{"compound": "reduced-density amorphous InGaZnO4 (ρ = 4.75 g cm⁻³)", "system": "O atom (bonded to 2 In and 1 Ga; 3.24 Å from the defect) at an O vacancy (charge 0; the missing O was bonded to 1 In, 1 Ga and 1 Zn; nearest metals In at 1.7 Å, Ga at 1.7 Å, Zn at 2.4 Å, Ga at 3.0 Å and Zn at 3.7 Å)", "method": "HSE06 on r2SCAN geometries", "remark": "such values missed their lab check; a learned potential made the glass", "¹⁷O quadrupolar coupling constant C_Q [MHz]": 5.43}
{"compound": "amorphous In-Ga-Zn oxide (In:Ga:Zn = 2:1:1)", "system": "O atom (bonded to 3 In and 1 Zn; 3.10 Å from the defect) at interstitial H (charge -1; as H on metal; nearest metals Zn at 1.6 Å, In at 1.8 Å, In at 3.2 Å, In at 3.4 Å and Ga at 3.5 Å)", "method": "HSE06 on r2SCAN geometries", "remark": "such values missed their lab check; a learned potential made the glass; usually not the lowest form at this charge; includes a lasting rearrangement of the glass", "¹⁷O quadrupolar coupling constant C_Q [MHz]": 1.84}
{"compound": "hexagonal BaMg2", "space_group": "P63/mmc", "system": "crystal structure from r2SCAN", "method": "HSE06", "Fermi velocity averaged over the Fermi surface [×10⁵ m/s]": 4.74}
{"compound": "amorphous SiO2 with a surface OH density of 4.1 nm⁻²", "system": "Cl atom (in Cl3Si; bonded to Si; one of 3 alike) of the adsorbed product of the step O-H* + Si(nPr)Cl3 → O-SiCl3* + C3H8, surface coverage 0.69 nm⁻²", "method": "r2SCAN ΔSCF on r2SCAN+rVV10 geometries", "remark": "its lab check passed, but had no case like this; one small patch, and a learned potential made the glass; the surface is metastable, as it has a lower form; the product may have lower forms", "Cl 2p3/2 BE (vs. E_vac of the adsorbate-free surface, one-point calibration to experiment) [eV]": 206.24}
{"compound": "clean (0001) facet of Ru", "system": "reaction SiH(NMe2)3 → Si(NMe2)3* + H* (SiH(NMe2)3 = tris(dimethylamino)silane) at a full inhibitor layer of (dimethylamino)trimethylsilane (bound by SiMe3(NMe2) → SiC5H14N* + ½ H2; 1.9 per nm²), less one molecule per cell,, 1.57 nm² surface unit cell, gas-phase pressure of 10 Pa", "method": "transition-state theory on rev-vdW-DF2//r2SCAN+rVV10", "remark": "not checked against measurements; with estimated vibrations", "log10 γ (γ = reaction probability per collision) at 250 °C": 0.0}
{"compound": "4H-SiC", "system": "complex of a B dopant on a C site and interstitial O, 4H polytype, +1 charge state, C site with 4 Si neighbors at 1.89 Å", "method": "r2SCAN", "C Bader charge (mean of 4 atoms, 3.3 Å from defect centre) [e]": -2.72, "Bader charge of one Si atom 3.5 Å from the defect center [e]": 2.74, "Bader charge of one Si atom 4.7 Å from the defect center [e]": 2.70, "Bader charge of one C atom 4.9 Å from the defect center [e]": -2.73}
{"compound": "amorphous mixed oxide of indium, gallium and zinc in the atomic proportions 4:2:3", "system": "In atom (neighbours O at 2.05, 2.08, 2.11, 2.20 and 2.22 Å; H at 2.18 Å; nearest metal Ga at 3.23 Å; 2.18 Å from the defect) at interstitial H (charge 0; as H on metal; nearest metals In at 2.0 Å, In at 2.2 Å, Ga at 2.3 Å, In at 2.5 Å and In at 3.3 Å)", "method": "HSE06 on r2SCAN geometries", "remark": "a learned potential made the glass; this form is never the stable one in HSE06", "s-orbital spin population in the atom's PAW sphere [electrons]": -0.007, "α minus β p-electron population in the atom's PAW sphere [electrons]": -0.007, "spin-up minus spin-down d occupation in the atom's PAW sphere [electrons]": 0.002}
{"compound": "HiPr-amd adsorbed on Al/Ni-terminated NiAl(110)", "system": "HiPr-amd: N,N'-diisopropylacetamidine", "method": "rev-vdW-DF2", "remark": "this method missed its lab check", "surface binding energy of the adsorbate, Eb (negative if bound) [eV]": -1.40, "formation energy (gas-phase references: CH4, NH3, H2) [eV]": 5.29}
{"compound": "AlCl3/Si(110):H, with each top-layer Si bonded to a single H", "system": "adsorbed as the whole molecule, 0.80 per square nanometre", "method": "r2SCAN+rVV10", "deformation energy of the substrate [eV]": 0.07, "molecular deformation energy on adsorption [eV]": 0.22, "interaction term of the adsorption energy, with adsorbate and surface in their deformed geometries [eV]": -0.95, "Ec^nl contribution to E_ads [eV]": -0.27, "ΔZPE_ads [eV]": 0.02, "top harmonic vibrational wavenumber of the adsorbate [cm-1]": 579}
{"compound": "amorphous In-Ga-Zn oxide (In:Ga:Zn = 3:1:2)", "system": "O atom (bonded to 2 In, 1 Ga and 1 Zn; 3.11 Å from the defect) at interstitial H (charge +1; as a hydroxyl; nearest metals Zn at 2.3 Å, Zn at 2.4 Å, In at 2.6 Å, In at 2.6 Å and In at 2.8 Å)", "method": "HSE06 on r2SCAN geometries", "remark": "such values missed their lab check; a learned potential made the glass", "¹⁷O quadrupolar coupling constant C_Q [MHz]": 3.40}
{"compound": "OH-covered monoclinic HfO2(-111) (2.3 terminal OH nm⁻², 2.3 bridging OH nm⁻²)", "system": "band of the O-H stretch of OH bonded to Hf (one mode per cell) at the reacting site after the step (O)2HfCl2* + H2O → (O)2HfCl(OH)* + HCl (earlier: HfCl4 binds at O-H and loses Cl as HCl, then the grafted group loses Cl as HCl to another O-H), cell covering 1.3 square nanometres", "method": "PBEsol", "remark": "such values missed their lab check in r2SCAN+rVV10; the product may have lower forms", "vibrational frequency in the harmonic approximation [cm-1]": 3703}
{"compound": "reaction Mo((CH3)3CN)* + O* → Mo(CH3C(CH2)(CH3)N)* + OH* on Mo(111)", "method": "rev-vdW-DF2", "remark": "this method missed its lab check", "energy barrier measured from the isolated adsorbed reactants [eV]": 1.10}